Simulation summary

At the r2SCAN level, PbCuO3 in Cc shows a formation energy of -0.8 eV per atom.

At the HSE06 level, LiTl2GaF6 in Fm-3m, No. 225 shows a formation energy of -2.5 eV per atom.

According to HSE06, Ra3SnO4(O2) in Cmmm, No. 65 has a formation energy of -2.1 eV per atom.

At the r2SCAN level, SrPtP in P-6m2 shows a formation energy of -1.2 eV per atom.

At the PBE level, Mg2MnCo3 in P63/mmc shows a formation energy of 0.0 eV per atom.

According to r2SCAN, Gd2MnC4 in I222, No. 23 has a formation energy of -0.3 eV per atom.

According to r2SCAN, Ba2UVO6 in Fm-3m, No. 225 has a formation energy of -3.3 eV per atom.

According to r2SCAN, V2FeB2H in P4/mbm has a formation energy of -0.5 eV per atom.

At the r2SCAN level, LiLaSnP2 in Pnma shows a formation energy of -1.0 eV per atom.

According to PBE, ScCuSn in P63mc, No. 186 has a formation energy of -0.5 eV per atom.

According to r2SCAN, LuP3O9 in Cc has a formation energy of -2.7 eV per atom.

According to r2SCAN, TaMnGe in P-62m, No. 189 has a formation energy of -0.3 eV per atom.

At the r2SCAN level, caesium hexafluoroplatinate(IV) in P-3m1, No. 164 shows a formation energy of -2.4 eV per atom.

According to r2SCAN, Mn4FeSb4As in C2/c, No. 15 has a formation energy of -0.2 eV per atom.

According to r²SCAN+rVV10, Hf4SiAsTe3 in R3m has a formation energy of -0.9 eV per atom.

According to PBE, ZrCr2H in C2/m, No. 12 has a formation energy of -0.1 eV per atom.

At the r2SCAN level, SrIn2Po4 in Cccm, No. 66 shows a formation energy of -0.7 eV per atom.

According to r²SCAN+rVV10, Cs2NbOF5 in I4mm, No. 107 has a formation energy of -3.3 eV per atom.

At the r2SCAN level, La2ZnAs4 in P-4m2, No. 115 shows a formation energy of -1.1 eV per atom.

According to r2SCAN, Cs4P2O7 in R3m has a formation energy of -2.3 eV per atom.

According to r²SCAN+D4, C3H7O3Br in P1, No. 1 has a formation energy of -0.5 eV per atom.

At the r2SCAN level, V3Re4B3 in P63mc, No. 186 shows a formation energy of -0.5 eV per atom.

According to r²SCAN+U+rVV10, Co(OH)3·H2O in P21, No. 4 has a formation energy of -1.1 eV per atom.

According to r²SCAN+rVV10, TlAuSe in C2/m, No. 12 has a formation energy of -0.2 eV per atom.